Within r²SCAN+rVV10, an N atom (in C6H18N3Sn; bonded to 2 C and Sn, and to Al of the surface; one of 2 alike) of reacted Sn(NMe2)4 (split into C6H18N3Sn (on Al) and C2H6N (on Al)) on uncovered (111) face of aluminum (adsorbed at a surface density of 0.91 × 10¹⁴ per cm²) (remark: other products may be lower) is found to have a N–C bond length of 1.46 angstrom, a N–Sn bond length of 2.48 angstrom, a d(N–Al_surf) of 1.94 angstrom and a z − z(top heavy atom of the adsorbate-free surface) of 2.4 angstrom. Within r²SCAN+rVV10, an N atom (bonded to C and W; accepting an H bond from O) of intact adsorbed W(NtBu)2(NMe2)2 on non-crystalline Al₂O₃ carrying 7.2 OH per nm² of surface (adsorbed at a surface density of 0.45 × 10¹⁴ per cm²) (remark: one small patch, and a learned potential made the glass; the surface is metastable, as it has a lower form; at best metastable, as a reacted form is lower) is found to have a N–C bond length of 1.45 angstrom, a N–W bond length of 1.76 angstrom, a H···acceptor distance of the hydrogen bond accepted from O of 2.33 angstrom and a z − z(top heavy atom of the adsorbate-free surface) of 2.0 angstrom. Within r²SCAN+rVV10, an N atom (in C4H13MoN2O; bonded to 2 C and Mo; one of 2 alike) of the adsorbed product of the step O-Mo(NMe2)3* + H2O → O-Mo(NMe2)2(OH)* + HNMe2 (earlier: Mo(NMe2)4 binds at O-H and loses NMe2 as HNMe2) on (101) face of alpha-cristobalite SiO₂ carrying 4.9 hydroxyls per square nanometre as single silanols (adsorbed at a surface density of 0.61 × 10¹⁴ per cm²) (remark: not fully relaxed in its magnetic state; the product may have lower forms) is found to have a N–C bond length of 1.46 angstrom, a N–Mo bond length of 1.91 angstrom and a z − z(top heavy atom of the adsorbate-free surface) of 2.4 angstrom.